4H-silicon carbide, Fe_i, 4H polytype, charge +1, spin 3/2, about C3v symmetry, nucleus: Si with 4 C at 1.81 to 2.01 Å and 1 Fe at 2.15 Å, 2.15 Å from the atom with the most spin, mean of 3 alike / DD-PBE0 on HSE06 geometries (remark: the isotropic part lacks core polarization) / isotropic ²⁹Si hyperfine coupling a: 7.62 MHz / axial ²⁹Si hyperfine coupling b (A∥ = a + 2b): -0.67 MHz